Q: What does transition-state theory on optB88-vdW//r2SCAN+rVV10 (no better than guessing on published processes) give for the initial uptake of HfCl4 after the inhibitor bis(dimethylamino)dimethylsilane (100 Pa; a full layer wherever it stays) on bare Cu(111) versus hydroxylated monoclinic ZrO2(-111), with 4.5 bridging OH per nm² (precursor at 10 Pa) (remark: r2SCAN+rVV10 missed its lab check on sticking probabilities; first steps on ideal surfaces, not a film's selectivity; the limits are for a further step that takes 1 s or no time; this approach missed its lab check on selectivity; uptake on ZrO2 is rough)?
A: The lower estimate of log10 of the relative uptake rate, Cu(111) vs. ZrO2, at T = 150 °C is 25.0, the lower estimate of log10 of the relative uptake rate, Cu(111) vs. ZrO2, at T = 250 °C is 18.0, the upper limit of log10 of the uptake rate on Cu(111) over that on ZrO2 at 150 °C is 33.1 and the upper limit of log10 of the uptake rate on Cu(111) over that on ZrO2 at 250 °C is 27.6.

Q: What does r2SCAN on PBEsol geometries give for Ti randomly substituted for Si in titanium disilicide (Cmcm, #63) (Si-site fraction 5%, overall site fraction 3.0/100)?
A: The approx. Ti share of PDOS(E_F) is 88 % and the approx. Si share of PDOS(E_F) is 12 %.